First-principles data

- Co3Al2Si3O12 (space group Ia-3d): vdW-DF-cx spin moment of Co 2.54 μB
- MnSO4 (space group Cmcm): BEEF-vdW spin moment of Mn 4.20 μB; vs experimental value: ordered moment = 4.8 μB (orthorhombic, for Mn, 4.2 K)
- tetragonal KHF2: BEEF-vdW lattice constant a 5.837 Å, lattice constant c 6.991 Å; vs experimental value: a = 5.68, c = 6.82 Å (F5_2 type)
- perovskite KZnF3 (space group Pm-3m): r2SCANh lattice constant a 4.037 Å; vs experimental value: a = 4.06 Å (E2_1 (perovskite type))